| Crystal | Case | Theory | Remark | Core-level Zn 2p3/2 binding energy (from the vacuum level of the adsorbate-free surface, calibrated to one measured line) [eV] |
|---|---|---|---|---|
| bare wurtzite ZnO(10-10) surface | surface Zn atom (bonded to 3 O, and to O of the adsorbate; level with the adsorbate-free surface's top heavy atom) beside reacted acetic acid (split into C2H3O2 (on Zn) and H (on O)), surface coverage 0.75 nm⁻² | PBEsol ΔSCF on r²SCAN+rVV10 geometries | its calibration, in a metal, may not carry over; other products may be lower | 1026.61 |